compound	space group	method	remark	onset of direct absorption at 1 per μm [eV]	calculated onset above band gap [eV]	onset of direct absorption at 10 per μm [eV]	direct absorption at 589 nm [per μm]	efficiency of an ideal solar cell 0.5 μm thick by direct absorption [%]
Na3HoBr6	R3	r2SCAN+rVV10 shifted to the HSE06 gap	4f levels left out	5.87	0.08	5.92	0.00	0.0
NHS2O4F2	P21	r2SCAN+rVV10 shifted to the HSE06 gap	-	8.90	0.71	9.14	0.00	0.0
CaSi(BO3)2	R-3	r2SCAN shifted to the HSE06 gap	-	8.15	0.29	8.39	0.00	0.0
triclinic MgV2O2F6	P1	r2SCAN+U shifted to the HSE06 gap	-	2.99	0.15	3.83	0.00	4.1
orthorhombic BaI2	-	r2SCAN+rVV10 shifted to the HSE06 gap	-	4.82	0.63	5.16	0.00	0.0
monoclinic LiCaCoF6 (lithium calcium cobalt fluoride)	C2/c	r2SCAN+U shifted to the HSE06 gap	-	4.21	0.11	5.16	0.00	0.0
monoclinic RbNa2TlI4 (rubidium sodium thallium iodide)	P2/m	r2SCAN shifted to the HSE06 gap+SOC	-	3.63	0.15	3.87	0.00	0.7
trigonal InVF6 (indium vanadium fluoride)	P-31c	r2SCAN+U shifted to the HSE06 gap	-	5.25	1.55	7.23	0.00	0.1
monoclinic LiGeTaO5	P2_1/c	r2SCAN shifted to the HSE06 gap	-	6.02	0.46	6.22	0.00	0.0
tetragonal XeF2	I4/mmm	r2SCAN shifted to the HSE06 gap+SOC	-	4.76	0.77	6.41	0.00	0.0
hexagonal SrBi2O(BO3)2	P6_3/m	r2SCAN+rVV10 shifted to the HSE06 gap	-	4.07	0.15	4.08	0.00	0.0
monoclinic Cs2PaI2Br4	C2/m	r2SCAN+rVV10 shifted to the HSE06 gap	-	4.38	1.13	5.45	0.00	0.1
trigonal Cs3TlMg2Br8 (cesium thallium magnesium bromide)	P-3m1	r2SCAN shifted to the HSE06 gap+SOC	-	4.65	0.22	4.65	0.00	0.0
LiBa2ReN4	P21/m	r2SCAN shifted to the HSE06 gap	-	3.11	0.28	3.76	0.00	3.6
tetragonal Tl3BiCl6 (thallium bismuth chloride)	P4_2/m	r2SCAN+rVV10 shifted to the HSE06 gap	-	3.77	0.25	4.15	0.00	0.3
Tl2PbMo2O8	R-3m	r2SCAN shifted to the HSE06 gap	-	4.36	0.03	4.42	0.00	0.0
C16H19ClFN	P-1	r2SCAN+rVV10 shifted to the HSE06 gap	-	5.13	0.03	5.41	0.00	0.0
triclinic C10H8Cl3NOS	P-1	r2SCAN+rVV10 shifted to the HSE06 gap	-	4.49	0.09	5.10	0.00	0.0
monoclinic DyHoO2Te	P2_1/m	r2SCAN shifted to the HSE06 gap	4f levels left out	3.42	0.78	4.03	0.00	1.4
monoclinic AlC4N2H4Br3	C2/c	r2SCAN+rVV10 shifted to the HSE06 gap	-	3.63	0.02	3.81	0.00	0.8
tetragonal MnTa2O6 (manganese tantalum oxide)	P4_2/mnm	r2SCAN+U shifted to the HSE06 gap	-	3.46	0.24	3.83	0.00	1.4
monoclinic CdCo2Br6 (cadmium cobalt bromide)	C2/m	r2SCAN+U+rVV10 shifted to the HSE06 gap	-	3.92	0.19	4.07	0.00	0.1
orthorhombic KGdMgSe3 (potassium gadolinium magnesium selenide)	Cmcm	r2SCAN+rVV10 shifted to the HSE06 gap	-	3.42	0.17	3.56	0.00	1.6
Hg2SeO2F2	P2/c	r2SCAN+rVV10 shifted to the HSE06 gap	-	4.62	0.29	4.74	0.00	0.0
hexagonal K6CoS4 (potassium cobalt sulfide)	P6_3mc	r2SCAN+rVV10 shifted to the HSE06 gap	-	3.00	0.09	3.33	0.00	4.6
triclinic Rb2PaNp3O12 (rubidium protactinium neptunium oxide)	P1	r2SCAN shifted to the HSE06 gap	-	3.27	0.11	4.78	0.00	2.1
trigonal SrYInBr6 (strontium yttrium indium bromide)	P-31c	r2SCAN+rVV10 shifted to the HSE06 gap	-	4.03	0.25	4.23	0.00	0.0
triclinic C17H17BrN2	P-1	r2SCAN+rVV10 shifted to the HSE06 gap	-	4.32	0.07	4.44	0.00	0.0
Li2HfBr6	P-31m	r2SCAN+rVV10 shifted to the HSE06 gap	-	4.45	0.11	4.61	0.00	0.0
monoclinic Pb4Zr3TiO12 (lead zirconium titanium oxide)	Pm	r2SCAN shifted to the HSE06 gap	-	4.07	0.14	4.51	0.00	0.0
monoclinic RbHCl	P2_1/c	r2SCAN+rVV10 shifted to the HSE06 gap	-	6.65	0.03	6.88	0.00	0.0
triclinic HgVO3 (mercury vanadium oxide)	P-1	r2SCAN+rVV10 shifted to the HSE06 gap	-	3.04	0.30	3.12	0.00	3.6